Calculated properties

WVS3Se (P3m1, trigonal) by LDA => total magnetic moment per atom 0.00 μ_B/atom
MnRh2Ga (Fm-3m, cubic), uniaxial [001] strain of -0.75% by BEEF-vdW => total magnetic moment per atom 1.05 μ_B/atom
PrAuSn (P63mc, hexagonal) by PBEsol+SOC => total magnetic moment per atom 0.69 μ_B/atom
YTiInAl (P4mm, tetragonal), with the lattice vectors of YScInAl by WC => total magnetic moment per atom 0.23 μ_B/atom
Ta2NbTiS8 (Pmm2) by r2SCAN+SOC => total magnetic moment per atom 0.07 μ_B/atom
VRh (P4/mmm), on the lattice of VPt by PBEsol => total magnetic moment per atom 0.00 μ_B/atom
CoPtCu10 (C2/m, monoclinic) by r2SCAN => total magnetic moment per atom 0.15 μ_B/atom
CuMg2As2O8 (P-1, triclinic) by LDA+U => total magnetic moment per atom 0.08 μ_B/atom